Q: What does Boltzmann transport at a constant relaxation time (r2SCAN's bands fitted to HSE06's, with spin-orbit coupling) give for ZnNiO₃ (space group #148) (temperature: 600, bands: hse06, doping: 21)?
A: The thermopower at 600 K for electron doping of 10²¹ cm⁻³ within the constant scattering time approximation is -212 uV/K, the conductivity mass for n-type doping of 10²¹ cm⁻³ at 600 K is 3.21 m_e, the complexity factor Nv*K* for n-type doping of 10²¹ carriers/cm³ at 600 K is 2.1, the n-type PF_max (600 K, τ = 10 fs) is 39.6 μW/(cm K²), the maximum n-type power factor along the best axis at 600 K (τ = 10 fs) is 43.7 μW/(cm K²) and the n-type power factor anisotropy at 600 K (best-axis peak over worst-axis value at the same doping) is 1.2.

Q: What does r2SCAN+D4 give for ZrTe₃ (space group #63)?
A: The E_f is -0.64 eV per atom.

Q: What does r2SCAN give for Mg₁₃GeO₁₂ (space group #194)?
A: The bulk modulus B is 151 GPa.

Q: What does HSE06 give for Ba₁₂Hf₆Zr₅TiO₃₆ (space group #12)?
A: The calculated Eg^SOC is 4.38 eV.

Task: estimate the r2SCAN+rVV10 result for Sr4SiAs4 (space group P-43n).
Answer: ρ 4.39 g/cm3, E_hull (compound itself excluded from the hull) -51 meV per atom and cohesive energy of the solid 4.00 eV per atom

Q: What does HSE06 give for SiC (space group R-3m)?
A: The calculated band gap is 1.79 eV.
In the lab, SiC (α (hexagonal), P63mc) shows a band gap of 3.0 eV.

Q: What does r2SCAN+rVV10 give for a (110) slab of Mg₃As₂ (space group #43)?
A: The specific surface energy is 0.81 J/m².

Q: What does r2SCAN with the coupling to phonons give for ScTiNi₂ (space group #123) (spin-orbit: if heavy)?
A: The γ (r2SCAN, with SOC correction if any) is 15.27 mJ/(mol K²).

Task: estimate the r2SCAN+rVV10 result for SbBr₄ (space group #215).
Answer: E_f -0.42 eV per atom

Task: estimate the r2SCAN result for a (131) slab of Lu₃GeS₂ (space group #15).
Answer: specific surface energy 0.78 J/m²

Q: What does r2SCAN+rVV10 give for Li₂ZnSnTe₄ (space group #82)?
A: The volume per atom is 30.9 Å^3/atom.

Task: estimate the r2SCAN result for a (10-11) slab of Cs₂Rb₃KTa₂O₈ (space group #146) (remark: perhaps lowered by a distortion).
Answer: specific surface energy 0.28 J/m²

Task: estimate the phonons at Γ and the response to a field (r2SCAN) result for In₆MoO₁₂ (space group #148) (temperature: 900, bands: hse06, carriers: electrons, doping: 19).
Answer: total (electronic + ionic) dielectric constant passed to AMSET 73.6 and effective energy of the polar optical phonons 58 meV

Q: What does r2SCAN give for YTa₂NbO₆ (space group #63)?
A: The bulk modulus B is 177 GPa.

Task: estimate the r2SCAN, with independent particles result for Sc₆SbS₄ (space group #63).
Answer: imaginary refractive index k of the film at 365 nm 1.33 and real part of the film's complex refractive index at 365 nm 2.02

Task: estimate the r2SCAN+U result for high-pressure δ-V₂O₅ (gap: HSE06, wavelength: 248, thickness: 500).
Answer: calculated Kane energy at the minimum direct band gap 0.09 eV

Q: What does r2SCAN+rVV10 give for CsTlAg₂Mn₆Te₈ (space group #26)?
A: The E_f is -0.56 eV per atom.

Q: What does r2SCAN give for Zr8S (space group P63/mcm)?
A: The width of the spectral range with hyperbolic behavior is 0.00 eV, the C* (CIE L*C*h) is 2, the CIE L* is 81, the colour coordinate a* is 2, the CIELAB b* is -1 and the minimum plasma energy over polarizations is 1.69 eV.

Q: What does r2SCAN+rVV10 give for a (103) slab of CdZn₃Sb₈ (space group #4) (remark: perhaps lowered by a distortion)?
A: The specific surface energy is 0.53 J/m².

Q: What does PBEsol give for Cu₃AgP₈ (space group #4)?
A: The volume per atom is 16.2 Å^3/atom.

Q: What does r2SCAN give for La₂YMg₂ (space group #139)?
A: The shear modulus of elasticity is 23 GPa and the tensile modulus is 57 GPa.

Task: estimate the r2SCAN result for TiMoN₂ (space group #59).
Answer: Fermi velocity (RMS average) 3.39 10⁵ m/s, ħω_p,a 2.16 eV, ωp,b 2.32 eV and c-axis plasma frequency 2.38 eV

Task: estimate the r2SCAN+rVV10 result for Cs₃AlBi₂ (space group #14).
Answer: E_f -0.48 eV per atom

Q: What does r2SCAN+rVV10 give for Mg₃HgPo₄ (space group #215)?
A: The ρ is 6.26 g/cm3, the E_hull (compound itself excluded from the hull) is 21 meV per atom and the cohesive energy of the solid is 2.54 eV per atom.

Task: estimate the r2SCAN result for Cs₆CdIn₆Sn₆ (space group #148).
Answer: shear modulus of elasticity 7 GPa and tensile modulus 18 GPa

Task: estimate the Boltzmann equation in r2SCAN result for TaCu₃Po₄ (space group #215) (temperature: 300).
Answer: lattice thermal conductivity (κxx + κyy + κzz)/3 at room temperature (r2SCAN, BTE) 3.07 W/(m K), smallest principal value of the lattice thermal conductivity tensor at room temperature from the Boltzmann transport equation with r²SCAN 3.07 W/(m K), ratio of κL in the most conductive direction to that in the least conductive at room temperature (Boltzmann transport, r²SCAN) 1.00, ⟨Γ/ω⟩ (phonon BTE, r2SCAN, 300 K) 1.15 % and off-diagonal fraction κOD/κL at room temperature (BTE, r2SCAN) 1.34 %

Task: estimate the r2SCANh result for chalcopyrite ZnGeAs₂.
Answer: calculated Eg (direct) 1.13 eV, calculated Eg^SOC 1.05 eV, ρ 5.33 g/cm3 and E_hull (compound itself excluded from the hull) -63 meV per atom
In the lab, ZnGeAs2 (I-42d) shows a band gap of 1.15 eV (chalcopyrite, at Γ), a band gap of 1.16 eV (chalcopyrite) and a density of 5.32 g/cm³ (chalcopyrite).

Q: What does r2SCAN give for Li₂Ca₆Sc₄O₁₁ (space group #47)?
A: The shear modulus of elasticity is 73 GPa and the tensile modulus is 183 GPa.

Task: estimate the r2SCAN+rVV10 result for YThAs₂ (space group #141).
Answer: E_f -1.72 eV per atom

Task: estimate the r2SCAN result for Be₂GaC (space group #164).
Answer: ρ 4.23 g/cm3, cohesive energy of the solid 4.67 eV per atom and DOS at the Fermi level 0.098 per eV per atom

Q: What does r2SCAN give for BaMgSn₂O₆ (space group #12)?
A: The ρ is 5.12 g/cm3, the E_hull (compound itself excluded from the hull) is 59 meV per atom and the cohesive energy of the solid is 5.06 eV per atom.

Q: What does r2SCAN+rVV10 give for Li₂CdTe₂ (space group #156)?
A: The volume per atom is 26.1 Å^3/atom.